Calculated properties

Calculations on gaseous ZrCl3(hmds) (name: (bis(trimethylsilyl)amido)trichlorozirconium) with G0W0@ωB97X-D3(BJ)//ωB97X-D3(BJ) (remark: not checked against measurements) yield a binding energy of the occupied level numbered 25 from the HOMO, degenerate sets counted once of 38.0 eV.

Calculations on gaseous RhCp(CO)(thf) (name: carbonyl(cyclopentadienyl)(tetrahydrofuran)rhodium) with G0W0@ωB97X-D3(BJ)//ωB97X-D3(BJ) (remark: not checked against measurements) yield a binding energy of the occupied level numbered 25 from the HOMO, degenerate sets counted once of 24.3 eV, a binding energy of the occupied level numbered 26 from the HOMO, degenerate sets counted once of 25.4 eV, a binding energy of the occupied level numbered 27 from the HOMO, degenerate sets counted once of 26.5 eV, a binding energy of the occupied level numbered 28 from the HOMO, degenerate sets counted once of 32.7 eV and a binding energy of the occupied level numbered 29 from the HOMO, degenerate sets counted once of 33.1 eV.

With G0W0@ωB97X-D3(BJ)//ωB97X-D3(BJ), we obtain for gaseous Co(OAc)2 (name: bis(acetato)cobalt) (remark: not checked against measurements) a binding energy of the occupied level numbered 25 from the HOMO, degenerate sets counted once of 24.4 eV, a binding energy of the occupied level numbered 26 from the HOMO, degenerate sets counted once of 30.3 eV and a binding energy of the occupied level numbered 27 from the HOMO, degenerate sets counted once of 33.5 eV.

Calculations on gaseous AuMe2(PMe3) (name: dimethyl(trimethylphosphine)gold) with G0W0@ωB97X-D3(BJ)//ωB97X-D3(BJ) (remark: not checked against measurements) yield a binding energy of the occupied level numbered 25 from the HOMO, degenerate sets counted once of 23.1 eV and a binding energy of the occupied level numbered 26 from the HOMO, degenerate sets counted once of 25.0 eV.

Calculations on gaseous Mn(iPr-amd) (name: (N,N'-diisopropylacetamidinato)manganese) with G0W0@ωB97X-D3(BJ)//ωB97X-D3(BJ) (remark: not checked against measurements) yield a binding energy of the occupied level numbered 25 from the HOMO, degenerate sets counted once of 14.7 eV, a binding energy of the occupied level numbered 26 from the HOMO, degenerate sets counted once of 15.2 eV, a binding energy of the occupied level numbered 27 from the HOMO, degenerate sets counted once of 16.1 eV, a binding energy of the occupied level numbered 28 from the HOMO, degenerate sets counted once of 16.7 eV, a binding energy of the occupied level numbered 29 from the HOMO, degenerate sets counted once of 17.3 eV and a binding energy of the occupied level numbered 30 from the HOMO, degenerate sets counted once of 18.7 eV.

Calculations on gaseous Ir(hfac)(C2H4) (name: (ethylene)(hexafluoroacetylacetonato)iridium) with G0W0@ωB97X-D3(BJ)//ωB97X-D3(BJ) (remark: not checked against measurements) yield a binding energy of the occupied level numbered 25 from the HOMO, degenerate sets counted once of 20.6 eV, a binding energy of the occupied level numbered 26 from the HOMO, degenerate sets counted once of 21.3 eV, a binding energy of the occupied level numbered 27 from the HOMO, degenerate sets counted once of 22.3 eV, a binding energy of the occupied level numbered 28 from the HOMO, degenerate sets counted once of 24.0 eV, a binding energy of the occupied level numbered 29 from the HOMO, degenerate sets counted once of 24.6 eV and a binding energy of the occupied level numbered 30 from the HOMO, degenerate sets counted once of 25.9 eV.